Crystal & Symmetry & System & Method & Remark & γ$_{surf}$ [J/m^2] \\
\hline
Hg$_{4}$ZnSe$_{2}$Te$_{3}$ & R3m, No. 160 & (11-20)-oriented surface, t$_{film}$ = 8.9 Å & DFT (LDA) & doubtful: it includes the strain energy of another functional's geometry & 0.21 \\
NbWMo4 & Cmm2 & (010) surface, 11.2 Å film & DFT-HSE06 & doubtful: it includes the strain energy of another functional's geometry & 3.22 \\
Sr$_{5}$CaO$_{6}$ & C2/m, No. 12 & (010)-oriented surface, t$_{film}$ = 5.4 Å & MACE-MPA-0 (machine-learned potential) & - & 1.18 \\
ScHfCuGa & F-43m, No. 216 & (110)-oriented surface, t$_{film}$ = 6.9 Å & vdW-DF & doubtful: it includes the strain energy of another functional's geometry & 1.44 \\
CaMg$_{2}$Cu$_{2}$ & I4/mmm, No. 139 & (100)-oriented surface, t$_{film}$ = 6.2 Å & r2SCAN+D3(BJ)-ATM & - & 1.02 \\
TiTa$_{2}$NbC$_{4}$ & P4/mmm, No. 123 & (110)-oriented surface, t$_{film}$ = 6.6 Å & r2SCAN+SOC & doubtful: it includes the strain energy of another functional's geometry & 1.60 \\
Ti3InN & C2/m & (100) surface, 17.7 Å film & DFT-r2SCAN & - & 1.67 \\
lithium superoxide (LiO$_{2}$) & Pbca, No. 61 & (001)-oriented surface, t$_{film}$ = 11.0 Å & SevenNet-0 (machine-learned potential) & - & 0.36 \\
Fe3RhCo2 & P4/mmm & (110) surface, 4.0 Å film & PET-OMat-S (machine-learned potential) & - & 2.11 \\
CoNi$_{4}$ & R-3m, No. 166 & (10-11)-oriented surface, t$_{film}$ = 8.5 Å & DFT-PBEsol & - & 2.76 \\
MnCu$_{2}$Zn$_{6}$ & C2/m, No. 12 & (010)-oriented surface, t$_{film}$ = 7.6 Å & DFT-HSE06 & not the ground state; doubtful: it includes the strain energy of another functional's geometry & 1.11 \\
Mg$_{2}$GeSiO$_{6}$ & P2$_{1}$/c, No. 14 & (010)-oriented surface, t$_{film}$ = 10.1 Å & PBEsol+D3(BJ) & doubtful: it includes the strain energy of another functional's geometry & 2.16 \\
CsTlCu2Cl4 & I222 & (100) surface, 18.4 Å film & DFT-r2SCAN & - & 0.13 \\
perovskite SrIrO$_{3}$ & Pnma, No. 62 & (100)-oriented surface, t$_{film}$ = 11.2 Å & PET-OMat-S (machine-learned potential) & doubtful: the cells may differ in a second way, such as a distortion that only some of them made, so their differences needn't come from the stated change & 0.92 \\
HfZr$_{2}$N & Immm, No. 71 & (010)-oriented surface, t$_{film}$ = 6.6 Å & DFT-HSE06 & doubtful: it includes the strain energy of another functional's geometry & 1.80 \\
copper disulfide (CuS$_{2}$) & R-3m, No. 166 & (10-10)-oriented surface, t$_{film}$ = 8.4 Å & DFT-r2SCAN & doubtful: the cells may differ in a second way, such as a distortion that only some of them made, so their differences needn't come from the stated change & 0.39 \\
CaZrP$_{2}$ & R3m, No. 160 & (11-20)-oriented surface, t$_{film}$ = 3.8 Å & DFT-HSE06 & doubtful: it includes the strain energy of another functional's geometry & 0.89 \\
Pd5NiGeSi2 & Amm2 & (010) surface, 11.3 Å film & DFT-PBEsol & - & 1.69 \\
Zn$_{4}$SSe$_{3}$ & Cm, No. 8 & (010)-oriented surface, t$_{film}$ = 7.9 Å & DFT-r2SCAN & - & 0.43 \\
Ta$_{3}$Pd & Cmmm, No. 65 & (100)-oriented surface, t$_{film}$ = 5.2 Å & r2SCAN+SOC & - & 2.75 \\
RuIr$_{3}$ & Pm-3m, No. 221 & (111)-oriented surface, t$_{film}$ = 6.6 Å & DFT-r2SCAN & - & 2.57 \\
Na4OI2 & I4/mmm & (100) surface, 9.3 Å film & DFT-HSE06 & - & 0.25 \\
NbRu5Al4 & P4/mmm & (110) surface, 8.6 Å film & r2SCAN+SOC & doubtful: it includes the strain energy of another functional's geometry & 2.43 \\
NbNi$_{4}$ & Imma, No. 74 & (001)-oriented surface, t$_{film}$ = 18.3 Å & DFT-HSE06 & doubtful: it includes the strain energy of another functional's geometry & 2.30 \\
CaPt$_{3}$Si & I4mm, No. 107 & (100)-oriented surface, t$_{film}$ = 4.0 Å & DFT-PBEsol & - & 1.47 \\
BaMgAu$_{2}$Al$_{2}$ & P-3m1, No. 164 & (11-20)-oriented surface, t$_{film}$ = 6.7 Å & PET-MAD-S 1.6 (machine-learned potential) & - & 0.93 \\
RuCuZn$_{2}$ & Fm-3m, No. 225 & (110)-oriented surface, t$_{film}$ = 6.2 Å & N12 & doubtful: it includes the strain energy of another functional's geometry & 1.70 \\
CdSnZn2Te4 & I-4 & (100) surface, 9.8 Å film & DFT-HSE06 & - & 0.26 \\
Ti$_{2}$Nb$_{3}$N$_{5}$ & C2/m, No. 12 & (010)-oriented surface, t$_{film}$ = 8.6 Å & BLYP & doubtful: it includes the strain energy of another functional's geometry & 0.73 \\
Au$_{4}$CuGa & Cmmm, No. 65 & (010)-oriented surface, t$_{film}$ = 5.4 Å & DFT-r2SCAN & - & 0.89 \\
V$_{3}$W$_{3}$N$_{4}$ & P4mm, No. 99 & (110)-oriented surface, t$_{film}$ = 4.1 Å & DFT-HSE06 & doubtful: it includes the strain energy of another functional's geometry & 1.55 \\
RhPd & P3m1, No. 156 & (11-20)-oriented surface, t$_{film}$ = 9.5 Å & PET-OMat-S (machine-learned potential) & - & 1.85 \\